First-principles data

Task: estimate the r²SCAN result for FePd$_{13}$ (010) (space group No. 12).
Answer: surface formation energy 1.64 J/m^2

Q: What does r²SCAN give for the (11-3) surface of AgCo2O4 (space group P2/m)?
A: The surface formation energy is 0.76 J/m^2.

Task: estimate the r²SCAN result for the (011) surface of Li4Sc3Zr7Ir8Cu3Sn6Sb4 (space group Pm) (remark: may be polar).
Answer: surface formation energy 1.70 J/m^2

Task: estimate the r²SCAN result for Ti$_2$Cu$_2$P$_3$ (20$\bar{2}$1) (space group No. 194).
Answer: surface formation energy 1.17 J/m^2

Task: estimate the GGA-PBEsol result for the (201) surface of YPd2Si (space group Pnma).
Answer: surface formation energy 1.57 J/m^2

Q: What does r²SCAN give for Na$_7$EuBe$_8$SiO$_4$(AsO$_4$)$_7$ (12$\bar{1}$) (space group No. 5) (remark: may be polar)?
A: The surface formation energy is 0.85 J/m^2.

Q: What does r2SCAN+rVV10 give for the (100) surface of PtRuP8F24 (space group Cmm2)?
A: The surface formation energy is 0.08 J/m^2.

Task: estimate the r²SCAN result for Mn$_2$Fe$_3$GeSi$_2$ (001) (space group No. 63).
Answer: surface formation energy 1.63 J/m^2

Task: estimate the r²SCAN result for NaBaHfSbO$_6$ (11$\bar{1}$) (space group No. 11).
Answer: surface formation energy 1.35 J/m^2

Task: estimate the r²SCAN result for the (0001) surface of K2AuHgC8 (space group P-6m2).
Answer: surface formation energy 0.15 J/m^2

Q: What does r2SCAN+rVV10 give for CdBeSiTe$_4$ (121) (space group No. 82)?
A: The surface formation energy is 0.46 J/m^2.

Task: estimate the r2SCAN+rVV10 result for PtOsP$_8$F$_{24}$ (10$\bar{1}$1) (space group No. 160).
Answer: surface formation energy 0.12 J/m^2

Task: estimate the r²SCAN result for the (001) surface of Ta4Mo2Ni16Ge7 (space group I4/mmm) (no spin).
Answer: surface formation energy 2.01 J/m^2

Task: estimate the r²SCAN result for the (3-1-21) surface of Mg3Hf4Co4Cu3Sb7 (space group R3) (no spin) (remark: may be polar).
Answer: surface formation energy 1.52 J/m^2

Task: estimate the r2SCAN+rVV10 result for VTc$_2$Sb (311) (space group No. 225).
Answer: surface formation energy 2.42 J/m^2

Q: What does r2SCAN+U give for Al$_3$VO$_6$ (001) (space group No. 5) (alternative termination)?
A: The surface formation energy is 1.75 J/m^2.